Calculated properties

a-Al2O3 with 7.2 F/nm², reaction Al(CH3)2* + F* → Al vacancy + AlF(CH3)2(g) at a top Al atom (originally bonded to 2 O and 2 F), 1.11 nm² supercell by RPBE//r2SCAN+rVV10 (remark: not checked against measurements; a state may be metastable; one patch of a glass that a learned potential made; the surface is metastable, as it has a lower form) => desorption energy of the etch product 1.31 eV
HF attack on a WO2(OH)-OWO2OH cluster representing WO3 with W–O bond rupture in aqueous medium, 1 M etchant, 3 more waters treated explicitly, bond from the metal to the incoming group forms first by B3LYP-D4/C-PCM (remark: this method missed its lab check; the metal has fewer neighbors than in many solids, so may react far more easily than its film; the metal may hold too few waters; ωB97M-V's barriers on metals are below measured ones; forms with a further bridge, which can be much lower, were left out) => Gibbs energy rise at 25 °C (between the two points that set ωB97M-V's barrier) 49.2 kJ/mol
LaAl in Cmcm, orthorhombic, DFT structure at the r2SCAN level, a axis longest and c shortest by r2SCAN + spin-orbit coupling + Boltzmann transport with a constant relaxation time (remark: the same calculation in r2SCAN missed its lab check on Hall coefficients for a constant mean free path; so anisotropic that a polycrystal's value can lie far from the mean) => ordinary weak-field Hall coefficient at 295 K (negative if electron-like) (field along a) -15.0 ×10⁻¹⁰ m³/C, ordinary weak-field Hall coefficient at 295 K (negative if electron-like) (field along b) 14.1 ×10⁻¹⁰ m³/C, ordinary weak-field Hall coefficient at 295 K (negative if electron-like) (field along c) -19.7 ×10⁻¹⁰ m³/C, ordinary weak-field Hall coefficient at 295 K (negative if electron-like) (averaged over directions) -6.88 ×10⁻¹⁰ m³/C
amorphous ternary oxide containing indium and zinc in a mole ratio of 1 to 1, O atom (bonded to 1 In and 3 Zn at 1.95 to 2.11 Å), non-defective cell, melt-quench realization 4 by HSE06 on r2SCAN geometries (remark: such values missed their lab check; a learned potential made the glass) => quadrupole coupling C_Q of ¹⁷O -2.61 MHz